{"formula": "oxygen vacancy with an added fluorine atom near the interface of orthorhombic HfO2(100) deposited on amorphous SiO2", "case": "0.7 Å deep in the o-phase HfO2, relative to interface 1", "xc": "DFT (r2SCAN)", "remark": "one site in one model; a lower state of another sort isn't counted; not checked against measurements", "binding energy (positive if bound) relative to interstitial F 4.6 Å into the orthorhombic HfO2 (Fermi level at the VBM of orthorhombic HfO2) [eV]": 3.20, "binding energy (positive if bound) relative to interstitial F 4.6 Å into the orthorhombic HfO2 (Fermi level at mid-gap of orthorhombic HfO2) [eV]": 3.20}